According to r²SCAN, monoclinic Ni2AlZr2N5 in C2/m, No. 12 has an E_f of -1.1 eV/atom.

According to r²SCAN, monoclinic YPdRuO5 in P21/m, No. 11 has a mass per unit volume of 6.10 g/cm^3, an energy relative to the most stable decomposition products of 91 meV atom⁻¹ and a cohesive energy Ec of 5.38 eV/atom.

At the r²SCAN+U level, tetragonal Zn2WO4 in P4122, No. 91 shows a net magnetisation per magnetic atom with non-collinear spins allowed of 0.00 μB.

According to r²SCAN, monoclinic Sc8O7 in P2/c, No. 13 has an atomic volume of 12 Å³/atom.

According to r²SCAN+U, monoclinic Fe3GaO6 in P21/c, No. 14 has an atomic volume of 10 Å³/atom.

At the r²SCAN+rVV10 level, BeZnSb2 in P42/mmc shows a net magnetization of 0.0 μ_B/atom.

According to r²SCAN+U+V (U and V by linear response), monoclinic Tc2OBr2Cl4 in C2/m, No. 12 (element: Tc) has a r2SCAN+U+V band gap of 1.48 eV.

According to r²SCAN, tetragonal Ti4VN4 in I4/m, No. 87 (no spin) has a mass per unit volume of 5.42 g/cm^3, a cohesive energy Ec of 6.44 eV/atom and a density of states at the Fermi level of 0.471 per eV per atom.

According to r²SCAN, Mg2ZrO4 in P4122 has an atomic volume of 12 Å³/atom.

At the r²SCAN level, rhombohedral KTi(CN2)2 in R-3m, No. 166 (remark: the magnetic order is undecided) shows a maximum local magnetic moment of 0.74 μB, a spontaneous magnetization of 0.11 T and a ferromagnetic stabilization energy relative to the lowest competing magnetic order of 0.0 meV per magnetic atom.

According to r²SCAN, monoclinic chromium(II) sulfide has a mass per unit volume of 4.18 g/cm^3 and a cohesive energy Ec of 4.10 eV/atom. In experiments on it, the density is 4.09 g/cm³ (monoclinic, theoretical density). In experiments on CrS (phase not stated), the cohesive energy is 824 kJ/mol (heats of formation).

According to r²SCAN+U, trigonal tungsten pentoxide (W2O5) in P-3m1, No. 164 has an atomic volume of 21 Å³/atom.

According to r²SCAN+rVV10, orthorhombic Nb2S3 in Pnnm, No. 58 has an atomic volume of 18 Å³/atom.

According to HSE06, triclinic Li2NiP4O12 in P-1, No. 2 (remark: the magnetic order is undecided) has a net magnetization of 0.1 μ_B/atom.

At the r²SCAN+rVV10 level, triclinic Ag2Cu2O2(SeO3) in P-1, No. 2 shows an atomic volume of 13 Å³/atom.

According to r²SCAN, triclinic Ca3IrO5 in P-1, No. 2 has an atomic volume of 13 Å³/atom.

At the r²SCAN+rVV10 level, cubic AlMoO3(PO4) in P213, No. 198 shows a computed band-gap energy of 3.7 eV.

According to r²SCAN+rVV10, monoclinic CaC2As2 in Pm, No. 6 has a mass per unit volume of 4.08 g/cm^3, an energy relative to the most stable decomposition products of 47 meV atom⁻¹, a cohesive energy Ec of 5.24 eV/atom and a density of states at the Fermi level of 0.09 per eV per atom.

According to r²SCAN+rVV10, trigonal Al2Sn3N4 in P3m1, No. 156 has an energy relative to the most stable decomposition products of 58 meV atom⁻¹ and a cohesive energy Ec of 4.82 eV/atom.

According to r²SCAN+DMFT on the frontier bands at 600 K, orthorhombic CaMoO3 in Pbcm, No. 57 (bands: r2scan, kelvin: 600) has an instantaneous m_loc along one axis (DMFT, frontier bands) of 1.58 μB.

At the r²SCAN level, triclinic CuGa2RhS5 in P1, No. 1 shows an E_f of -0.7 eV/atom.

At the r²SCAN+U level, TlFeO(CO3) in P21/c shows a maximum local magnetic moment of 3.82 μB and a ferromagnetic stabilization energy relative to the lowest competing magnetic order of -193 meV per magnetic atom.

At the HSE06 level, rhombohedral Ba2V3(PF6)F18 in R-3, No. 148 shows an E_f of -3.1 eV/atom.

At the r²SCAN level, rhombohedral CdIn4C4H10F12 in R3m, No. 160 shows an E_f of -1.5 eV/atom.